[r2SCAN meta-GGA] Cd₄HgZnSe₆ (No. 156): computed widest band gap in the vicinity of the Fermi level = 0.591 eV, computed E_LUMO − E_HOMO = 0.591 eV
[MACE-MPA-0 (machine-learned potential)] SrTcO₃ (No. 12): bulk modulus B0 = 74 GPa